First-principles data

a-InZnO (In:Zn = 1:2), O atom (bonded to 2 In and 2 Zn; 3.26 Å from the defect) at interstitial H (charge -1; as a hydroxyl; nearest metals Zn at 2.5 Å, Zn at 2.7 Å, In at 2.8 Å, Zn at 2.8 Å and In at 3.1 Å); DFT-r2SCAN (remark: such values missed their lab check; a learned potential made the glass; it may ionize in a larger cell; metals trap two of the electrons, and in HSE06 such forms are almost never as stable as charge +1; includes a lasting rearrangement of the glass); quadrupole coupling C_Q of ¹⁷O -1.98 MHz; field-gradient asymmetry η 0.43
4H-SiC (P6$_3$mc), $\mathrm{Ti_{Si}}$–$\mathrm{V_{C}}$ pair, minimum-energy configuration at every charge state; DD-r2SCAN (remark: not checked against measurements); lowest principal value of the elastic dipole (positive if it expands the crystal) (charge +2, Fermi level at the valence band top) -7.6 eV; middle principal value of the elastic dipole (positive if it expands the crystal) (charge +2, Fermi level at the valence band top) 4.3 eV; highest principal value of the elastic dipole (positive if it expands the crystal) (charge +2, Fermi level at the valence band top) 10.6 eV